Calculated properties

Compound; Case; Method; Remark; Result
bare W(110) slab; "reaction [C6H5N]H* + Ta(NMe2)5 → [C6H5N]Ta(NMe2)4* + HNMe2 (Ta(NMe2)5 = pentakis(dimethylamido)tantalum) at a full inhibitor layer of aniline (bound by aniline → C6H6N* + ½ H2; 2.7 per nm²), 1.48 nm² supercell, gas pressure 10 Pa"; transition-state theory on optB88-vdW//r2SCAN+rVV10; "not checked against measurements; with estimated vibrations"; "log10 of the site-normalized net reaction rate in s⁻¹ at 150 °C, with competing channels neglected -12.9; log10 of the site-normalized net reaction rate in s⁻¹ at 250 °C, with competing channels neglected -11.6; log10 of the site-normalized net reaction rate in s⁻¹ at 350 °C, with competing channels neglected -10.8"
TiN(100) (clean surface); "reaction Mo(CO)6 → Mo(CO)5* + CO* at a full inhibitor layer of ethanethiol (bound by EtSH → C2H5S* + ½ H2; 5.0 per nm²), supercell area of 1.78 nm²"; r2SCAN+rVV10; "not checked against measurements; its electronic state is in doubt"; ΔE‡ (from the adsorbed state) 2.20 eV
surface-hydroxylated (-111)-oriented monoclinic HfO2 carrying 2.3 terminally bound and 2.3 bridged OH per nm²; "reaction O-H* + Hf(NMe2)4 → O-Hf(NMe2)3* + HNMe2 (Hf(NMe2)4 = tetrakis(dimethylamido)hafnium) at a full inhibitor layer of (dimethylamino)trimethylsilane (bound by SiMe3(NMe2) + H* → SiC3H9* + C2H7N; 3.1 per nm²), 1.31 nm² supercell, gas pressure 10 Pa"; transition-state theory on optB88-vdW//r2SCAN+rVV10; "not checked against measurements; from a constrained structure, not a true saddle; the final products' energy is unknown; with estimated vibrations"; "log10 of the site-normalized net reaction rate in s⁻¹ at 150 °C, with competing channels neglected -55.6; log10 of the site-normalized net reaction rate in s⁻¹ at 250 °C, with competing channels neglected -46.7; log10 of the site-normalized net reaction rate in s⁻¹ at 350 °C, with competing channels neglected -40.6"
Si(110) slab with one H adsorbed on each Si atom of the top layer; reaction Si-H* + GeCl4 → Si-Cl* + GeHCl3, supercell area of 1.25 nm²; ωB97M-V//r2SCAN+rVV10; r2SCAN+rVV10 missed its lab check on barriers; "ΔE‡ (from the adsorbed state) 2.00 eV; ΔE‡ relative to the separated reactants 1.62 eV"
amorphous SiO2 with 4.1×10¹⁴ OH/cm²; "reaction RuCpEt(CO)2 → Ru(C5H5)Et(CO)* + CO (RuCpEt(CO)2 = dicarbonyl(cyclopentadienyl)(ethyl)ruthenium) at a full inhibitor layer of acetic acid (bound by AcOH + OH* → C2H3O2* + H2O; 3.4 per nm²), less one molecule per cell,, supercell area of 1.45 nm²"; r2SCAN+rVV10; "an unconfirmed saddle; one patch of a glass that a learned potential made; the slab has a lower form"; "reacting Ru···O separation at the transition state 2.96 angstrom; reacting Ru···C separation at the transition state 2.90 angstrom"
bare Ru(0001); full inhibitor layer of (tert-butyl)(dimethylamino)dimethylsilane (bound by SiMe2(tBu)(NMe2) → SiC8H20N* + ½ H2), 1.57 nm² cell, 1.9 molecules per nm²; r2SCAN+rVV10; -; "largest pinhole diameter after desorption of the least strongly bound molecule 6.9 angstrom; θ_vdW 0.89; largest opening diameter 1.7 angstrom; average height of each molecule's highest atom above the surface 6.8 angstrom"
OH-terminated a-WO3 (4.1 OH/nm²) as a model for tungsten native oxide; "reaction O-H* + HfCl4 → O-HfCl3* + HCl at a full inhibitor layer of butylphosphonic acid (bound by BuPO3H2 + OH* → PC4H10O3* + H2O; 1.4 per nm²), 1.46 nm² supercell, gas pressure 10 Pa"; transition-state theory on HSE06-D3(BJ)//r2SCAN+rVV10; "not checked against measurements; one patch of a glass that a learned potential made; with estimated vibrations"; "log10 of the site-normalized net reaction rate in s⁻¹ at 150 °C, with competing channels neglected 3.8; log10 of the site-normalized net reaction rate in s⁻¹ at 250 °C, with competing channels neglected 3.9; log10 of the site-normalized net reaction rate in s⁻¹ at 350 °C, with competing channels neglected 3.4"
bare Mo(110); "Mo(CO)6 adsorbed on a full inhibitor layer of iodoethane (bound by EtI → C2H5* + I*; 2.6 per nm²), less one molecule per cell,, 1.54 nm² cell, gas at 10 Pa"; transition-state theory on optB88-vdW//r2SCAN+rVV10; "not checked against measurements; it binds more strongly between the inhibitors; with estimated vibrations"; log10 θ_eq of the intact molecule at 250 °C, neglecting reactions -8.5
bare Cu(111) slab; "HfCl4 adsorbed on a full inhibitor layer of diethyl disulfide (bound by Et2S2 → 2 C2H5S*; 2.7 per nm²), supercell area of 1.48 nm²"; optB88-vdW//r2SCAN+rVV10; not checked against measurements; non-dissociative adsorption energy (negative if bound) -0.59 eV